## Ga4BP5 (space group R3m), at 6 GPa
HSE06 results
lattice constant a: 3.666 Å
lattice constant c: 45.38 Å
density: 4.192 g/cm³
mean distance to the nearest neighbour: 2.202 Å
shortest distance from Ga to its first shell of neighbours: 2.279 Å
longest distance from Ga to its first shell of neighbours: 2.316 Å

## C20H28Br2O4 (space group P2_1/c)
HSE06+D3 results
lattice constant a: 7.065 Å
lattice constant b: 14.04 Å
lattice constant c: 11.13 Å
density: 1.579 g/cm³
mean distance to the nearest neighbour: 1.191 Å
β of the conventional cell: 110.3 °

## Hf5Zr3N8 (space group P2/m), -0.75% biaxial strain in the (001) plane
r2SCAN results
lattice constant a: 5.532 Å
lattice constant b: 3.182 Å
lattice constant c: 10.71 Å
density: 11.43 g/cm³
mean distance to the nearest neighbour: 2.242 Å
shortest distance from Hf to its first shell of neighbours: 2.225 Å

## RuIrNi2Al4 (space group Pmm2)
r2SCAN results
lattice constant a: 2.983 Å
lattice constant b: 4.113 Å
lattice constant c: 8.223 Å
density: 8.537 g/cm³
mean distance to the nearest neighbour: 2.504 Å

## Mn7Pd9 (space group I4/mmm), at 9 GPa
r2SCAN results
remark: not the ground state
lattice constant a: 8.210 Å
lattice constant c: 6.767 Å
density: 9.773 g/cm³
mean distance to the nearest neighbour: 2.610 Å
shortest distance from Pd to its first shell of neighbours: 2.581 Å
longest distance from Pd to its first shell of neighbours: 3.166 Å

## Sn6GeSi3 (space group R3m), +3% biaxial strain in the (0001) plane
r2SCAN results
lattice constant a: 4.469 Å
lattice constant c: 52.85 Å
density: 4.737 g/cm³
mean distance to the nearest neighbour: 2.633 Å
shortest distance from Si to its first shell of neighbours: 2.410 Å
longest distance from Si to its first shell of neighbours: 2.699 Å

## Cr4CoGaS8 (space group F-43m)
PBEsol results
remark: doubtful
lattice constant a: 9.709 Å
density: 4.305 g/cm³
mean distance to the nearest neighbour: 2.256 Å

## RuCoNi2Si8 (space group R-3m), -2% uniaxial strain along [1-100]
PBEsol results
lattice constant a: 3.762 Å
lattice constant c: 38.12 Å
density: 5.279 g/cm³
mean distance to the nearest neighbour: 2.312 Å
shortest distance from Ni to its first shell of neighbours: 2.313 Å
longest distance from Ni to its first shell of neighbours: 2.348 Å

## CaCoSb2 (space group P4/nmm), at 2 GPa
PBEsol results
lattice constant a: 4.230 Å
lattice constant c: 9.653 Å
density: 6.585 g/cm³
mean distance to the nearest neighbour: 2.785 Å
shortest distance from Sb to its first shell of neighbours: 2.493 Å
longest distance from Sb to its first shell of neighbours: 3.255 Å

## Sb4SSe3Te2 (space group R3m)
HSE06+D3 results
lattice constant a: 4.067 Å
lattice constant c: 59.10 Å
density: 5.952 g/cm³
mean distance to the nearest neighbour: 2.846 Å
shortest distance from Se to its first shell of neighbours: 2.784 Å
longest distance from Se to its first shell of neighbours: 2.990 Å

## CsK2AsO4 (space group I-42m), +0.5% uniaxial strain along [110]
HSE06 results
lattice constant a: 6.413 Å
lattice constant c: 8.026 Å
density: 3.522 g/cm³
mean distance to the nearest neighbour: 2.133 Å
shortest distance from Cs to its first shell of neighbours: 3.262 Å
longest distance from Cs to its first shell of neighbours: 3.361 Å

## TiRh4ZnCdAl (space group P4mm)
r2SCAN results
lattice constant a: 4.304 Å
lattice constant c: 12.37 Å
density: 9.626 g/cm³
mean distance to the nearest neighbour: 2.631 Å
shortest distance from Ti to its first shell of neighbours: 2.623 Å
longest distance from Ti to its first shell of neighbours: 3.203 Å